monoclinic HfO2 (space group P2_1/c, no. 14), sulfur dopant on an oxygen site adjacent to a sulfur dopant on an oxygen site (SO–SO), ground-state structure at each charge state q by hybrid DFT (HSE06) (remark: not checked against measurements) → relaxation volume for q = -1, EF at the VBM 11.0 Å3, relaxation volume at charge -1, Fermi level at the bottom of the conduction band 11.0 Å3
alpha-quartz SiO2, nitrogen dopant on an oxygen site adjacent to a tin dopant on a silicon site (NO–SnSi), ground-state structure at each charge state q by hybrid DFT (HSE06) (remark: the supercell may bias an open shell's anisotropy; not checked against measurements) → slope of the defect formation energy versus biaxial strain in the (001) plane (tensile positive) for charge state 0 -58 meV/%, lowest slope of formation energy vs. tensile strain among defect orientations, uniaxial stress along [100], charge 0 -51 meV/%, maximum ∂E_form/∂ε over orientations, uniaxial tension along [100] with lateral relaxation, charge state 0 2 meV/%
the reaction Al(CH3CH(CH2)CH3)2* + Ni(tmeda)Cl2* → Al(CH3CH(CH2)CH3)2Cl* + Ni(tmeda)Cl* on Al/Ni-terminated NiAl(110), tmeda: tetramethylethylenediamine by r2SCAN+rVV10//rev-vdW-DF2 (remark: the same calculation in rev-vdW-DF2 missed its lab check; the path may rise further; only an estimate, as no saddle converged; further bonds break past the saddle) → barrier height from the separately adsorbed reactants 0.31 eV
uncovered GaAs (110) crystal face, etch step *Ga + *AsH2 + HBr(g) → *Ga-Br + AsH3(g) (HBr turning AsH2 into AsH3; once the site has reacted with 2 HBr), in-plane cell area of 1.35 nm² by r2SCAN+rVV10 (remark: not checked against measurements; a better way to the gas may need less) → desorption energy of the gas-phase product 1.03 eV
gaseous Y(MeCp)2, name: bis(methylcyclopentadienyl)yttrium by G0W0@ωB97X-D3(BJ)//ωB97X-D3(BJ) (remark: not checked against measurements) → ionisation energy of occupied level 7, counted from the highest, degenerate levels grouped 12.7 eV, ionisation energy of occupied level 8, counted from the highest, degenerate levels grouped 13.1 eV, ionisation energy of occupied level 9, counted from the highest, degenerate levels grouped 13.3 eV, ionisation energy of occupied level 10, counted from the highest, degenerate levels grouped 14.4 eV, ionisation energy of occupied level 11, counted from the highest, degenerate levels grouped 14.6 eV, ionisation energy of occupied level 12, counted from the highest, degenerate levels grouped 16.6 eV
N on Si's site near the interface of SiO2 on Si(001) (model 2), depth in Si = 8.3 Å, relative to interface 1 by TASK (remark: one site in one model; shallow levels aren't counted) → stable charge state q for EF = EV (Si) 1 e, thermodynamically stable charge state for EF at the Si CBM -1 e
diamond cubic Si (space group Fd-3m), In on Si's site next to interstitial Cr, charge +1, spin 2, about Cs symmetry, nucleus: Cr with 9 Si at 2.52 to 2.85 Å and 1 In at 2.61 Å, part of the defect and with the most spin by hybrid DFT (HSE06) (remark: not checked against measurements) → ⁵³Cr quadrupole coupling constant 14.8 MHz, electric field gradient asymmetry parameter 0.26
Y,Nb-codoped polar orthorhombic ZrO2 (Pca2₁) with 6.25% Y and 6.25% Nb on the cation sites, +2% biaxially strained (001) film, disorder represented by a single Zr28Y2Nb2O64 SQS, concerted polarization flip, polar and spacer layers exchanging roles by DFT (r2SCAN) (remark: not checked against measurements) → activation barrier for ferroelectric switching 6.5 meV per formula unit, energy of the switched state relative to the initial state, with the dopant sites unchanged -1.5 meV per formula unit, spontaneous polarisation along c, taken as half the switched charge 40.5 μC/cm²
transport of a substitutional Ti atom with an accompanying vacancy on the Ru sublattice along the Σ3 (112)[1-10] symmetric tilt grain boundary of CsCl-prototype RuAl by RPBE (remark: not checked against measurements; the defect's lowest form includes an antisite, and might come apart) → diffusion barrier along [1-10] 2.61 eV, diffusion barrier along [11-1] 3.47 eV
glassy Ga2O3, O atom (bonded to 3 Ga; 2.77 Å from the defect) (the higher in coupling of 2 such) at interstitial H (charge -1; as H on metal; nearest metals Ga at 1.6 Å, Ga at 2.5 Å, Ga at 3.0 Å, Ga at 3.2 Å and Ga at 3.3 Å) by HSE06 on r2SCAN geometries (remark: such values missed their lab check; a learned potential made the glass; usually not the lowest form at this charge; includes a lasting rearrangement of the glass) → electric quadrupole coupling constant C_Q of the O-17 nucleus 6.66 MHz
threefold-coordinated Si atom with one dangling bond and three Si neighbours, near the interface between Al2O3 and Si(001), 0.5 Å into the Si from interface 2, the lower (001) face of Si against Al2O3, total charge 0, reaction: among the atoms of Si• + HCl, a step that breaks O-H by LC-ωPBE (remark: one path at one site in one model; a more direct path may be much lower; an end point may not be fully relaxed; more than one step, with one saddle converged; not checked against measurements) → transition-state energy relative to the isolated neutral dangling bond and gas-phase HCl 0.88 eV
IrO2 (space group P4_2/mnm, no. 136), rutile structure, shear on the (001) plane in the [010] direction, remaining stresses relaxed to zero by DFT (r2SCAN) (remark: run without spin, though a magnetic state lies lower at the highest stress) → strain energy at 1.4% shear strain 0.8 meV/atom, strain energy at 3.5% shear strain 4.8 meV/atom, strain energy at 7% shear strain 19.2 meV/atom, strain energy at 10.5% shear strain 43.5 meV/atom, strain energy at 14% shear strain 78.2 meV/atom, strain energy at 17.5% shear strain 123.8 meV/atom
a shorted capacitor of polar (Pca21) HfO2 (001) between Ir(110) electrodes, 8 cation planes thick, fcc Ir strained to fit the film, abrupt single-domain model, polarization counted from cubic fluorite, polarized from bottom to top, with one O moved from the film's outermost layer into the electrode at the top interface, one per 79 Å², neutral cell, planes counted from the interface that the polarization points away from by r2SCAN+rVV10 (remark: not checked against measurements; an electrode reconstructed; the defect may be spread over several sites) → plane-resolved DOS at E = EF in cation plane no. 1 0.052 per eV per cation, plane-resolved DOS at E = EF in cation plane no. 2 0.0045 per eV per cation, plane-resolved DOS at E = EF in cation plane no. 3 0.00022 per eV per cation, plane-resolved DOS at E = EF in cation plane no. 4 1.7e-05 per eV per cation, plane-resolved DOS at E = EF in cation plane no. 5 3e-05 per eV per cation, plane-resolved DOS at E = EF in cation plane no. 6 0.00037 per eV per cation
Si on Hf's site near the interface of monoclinic HfO2(001) on amorphous SiO2, 3.9 Å into monoclinic HfO2 from interface 1, site bonded to 7 O by HISS (remark: one site in one model; a metastable level in HSE06; includes a wider rearrangement of the stack; involves a charge at which the stack's own anions bond to each other; the same calculation in HSE06 missed its lab check) → height of the +2/+1 charge-state transition level above the valence band maximum of monoclinic HfO2 2.24 eV
bulk BP (F-43m) in which 1.56% of the boron sites are occupied by germanium (impurity density 6.7×10²⁰ cm⁻³), periodic neutral impurities, r2SCAN lattice of the undoped host, spin-orbit coupling neglected by LAK on r2SCAN geometries (remark: the same calculation in HSE06 missed its lab check) → calculated band gap change of the undoped host at the same electron concentration in a jellium background -0.005 eV, optical effective mass of the undoped host with the same number of electrons added in a jellium background 0.378 m_e, unscreened ωp of the jellium-compensated pristine host at equal electron concentration 1.56 eV
Ga dangling bond with two As and one O back-bond near the Al2O3/cation-terminated In0.5Ga0.5As(001) interface, 0.5 Å into the In0.5Ga0.5As from interface 2, the lower cation-terminated (001) face of In0.5Ga0.5As against Al2O3, total charge -1, reaction: Ga-H + H in a bond of the channel → bare Ga + H2 by HISS + transition-state theory with a kT/h prefactor (remark: one path at one site in one model; the bonds that change differ from those named; not checked against measurements) → log10(k_forward [s⁻¹]), ZPE included, at 125 °C -0.1, log10(k_forward [s⁻¹]), ZPE included, at 400 °C 5.5, zero-point-corrected log10 of the reverse reaction rate in s⁻¹ at 125 °C 4.9, zero-point-corrected log10 of the reverse reaction rate in s⁻¹ at 400 °C 8.4
2H-WSe2 (space group P63/mmc), O on Se's site next to a vacancy of Se, 2H polytype, at the measured lattice, charge -1, Cs but nearly C3v symmetry, local vibrational mode: the 2nd highest of 3 by hybrid DFT (HSE06) → harm. freq. 501 cm⁻¹
reaction IrCl(CO)3* → IrCl(CO)2* + CO* on Si-terminated IrSi(011) (axes b < a < c) precovered with 7.6 I per nm², A = 1.57 nm² by rev-vdW-DF2 (remark: this method missed its lab check on clean surfaces' barriers; no saddle was found on the path; it binds differently on the clean surface) → shift in the gas-referenced energy maximum of the proposed path relative to the clean surface 3.04 eV
the reactant complex of the gas-phase insertion RhH(CO)4 + SiHCl → Rh(SiH2Cl)(CO)4, singlet by ωB97X-D3(BJ) → d(Rh–H) for the bond broken by the reaction 1.57 Å, MBO(Rh–H) for the bond broken during the reaction 0.81, rhodium–silicon distance for the bond that the reaction forms 2.78 Å, bond order (Mayer) of the Rh–Si bond formed on going from reactants to products 0.37, silicon–hydrogen distance for the bond that the reaction forms 3.08 Å, bond order (Mayer) of the Si–H bond formed on going from reactants to products 0.00
AlN, beryllium dopant on an aluminum site adjacent to a magnesium dopant on an aluminum site (BeAl–MgAl), charge -1, spin 1/2, about Cs symmetry, nucleus: Al with 4 N at 1.87 to 1.92 Å, 2.79 Å from the atom with the most spin by r2SCAN on HSE06 geometries → spin density integrated over the atom's Voronoi cell -0.005 electrons
an extra Sb atom in amorphous Ru50Zr50, relaxed from the largest voids, mean over sites by DFT (r2SCAN) (remark: a learned potential made the glass) → q_Bader(Sb) at the energy minimum -0.79 e, VB(Sb), relaxed site 24.5 Å3, local moment on the Sb atom at its resting site 0 Bohr magnetons, shortest interatomic distance from Sb after relaxation 2.71 Å
alpha-Al2O3 (space group R-3c), interstitial Pt, net spin 0 μB at charge 0 and 1 μB at charge -1, in a metastable form at charge 0 by DD-r2SCAN (remark: one charge is never the lowest (negative U); one vibration describes it poorly; such values missed their lab check) → Huang–Rhys factor on the q = 0 potential energy surface, starting from the q = -1 structure 57, 1D effective phonon energy ħΩ, charge 0, 0/-1 CCD 23 meV, 1D effective phonon energy ħΩ, charge -1, 0/-1 CCD 26 meV, PL band width W(0 K) for hole capture by the -1 state 0.54 eV
wurtzite-structure GaN containing 12.5 at.% beryllium and 12.5 at.% germanium relative to total cations, zero pressure, one Ga36Be6Ge6N48 SQS by DFT-PBEsol (remark: the same calculation in r2SCAN+rVV10 missed its lab check) → ion-clamped dielectric constant perpendicular to c 5.83, high-frequency dielectric constant parallel to the c axis 6.06
4H-SiC, titanium dopant on a silicon site adjacent to an interstitial hydrogen atom (Ti_Si–H_i), 4H polytype, charge 0, spin 1/2, on the quasi-cubic site of Si, about Cs symmetry, nucleus: Ti with 1 H at 1.78 Å and 5 C at 1.98 to 2.55 Å, part of the defect and with the most spin by r2SCAN on HSE06 geometries (remark: transition-metal guests' couplings missed their lab check; this charge is never the stable one; the orbital term is left out, and may be large; in a test radical the isotropic part was over 25% off the all-electron value) → dipolar hyperfine constant T for ⁴⁷Ti (A∥ = a_iso + 2T) 11.0 MHz